With r²SCAN, we obtain for Pb5SnSe6 [P2/m] (+0.8% biaxial strain in the (010) plane) a lattice parameter along the a axis of 7.605 Å, a unit-cell parameter b of 4.320 Å, a length of lattice vector c of 10.76 Å, a crystallographic density D$_{x}$ of 7.652 g cm⁻³, a mean nearest-neighbor separation of 3.072 Å and a shortest Sn–neighbor distance in the first coordination shell of 3.042 Å. With PBE+D3(BJ), we obtain for W$_{3}$MoS$_{8}$ [P-6m2] (+1.2% uniaxial strain parallel to [0001]) a lowest zone-center optical phonon frequency (negative if imaginary) of 18.88 cm⁻¹ and an average high-frequency dielectric constant of 11.69.